crystal, symmetry, case, functional, remark, E(α = 1 μm⁻¹) [eV]
In₂Te₃Se₂, "Cm, monoclinic", -, "r²SCAN+rVV10 with independent particles and HSE06's gap, where absorption reaches 1 per μm", "by direct transitions alone, 0.16 eV above the indirect gap", 2.04
LuCuO₃, "Pbcm, orthorhombic", -, "r²SCAN+U with independent particles and r²SCAN+U's gap, where absorption reaches 1 per μm", "by direct transitions alone, 0.57 eV above the indirect gap", 1.57
sillenite Bi₁₂GeO₂₀, -, -, "r²SCAN with independent particles and HSE06's gap, where absorption reaches 1 per μm", "by direct transitions alone, 0.34 eV above the indirect gap", 4.06
KBaPrTeS₂, "Cmcm, orthorhombic", -, "r²SCAN+rVV10 with independent particles and HSE06's gap, where absorption reaches 1 per μm", 0.77 eV above the gap, 1.99
Hg₂TaNbO₆, "P1, triclinic", -, "r²SCAN with independent particles and HSE06's gap, where absorption reaches 1 per μm", "by direct transitions alone, 0.41 eV above the indirect gap", 4.17
LuSb₃O₆, "R3̄, rhombohedral", "gap: HSE06, wavelength: 589, thickness: 500", "r²SCAN with independent particles and HSE06's gap, where absorption reaches 1 per μm", "by direct transitions alone, 0.16 eV above the indirect gap", 3.80
orthorhombic germanium monosulfide, -, -, "r²SCAN+D4 with independent particles and HSE06's gap, where absorption reaches 1 per μm", 0.70 eV above the gap, 2.41
MgPdO₃, "R3̄, rhombohedral", "gap: G0W0, wavelength: 193, thickness: 500", "r²SCAN with independent particles and G0W0's gap, where absorption reaches 1 per μm", "by direct transitions alone, 0.08 eV above the indirect gap", 3.33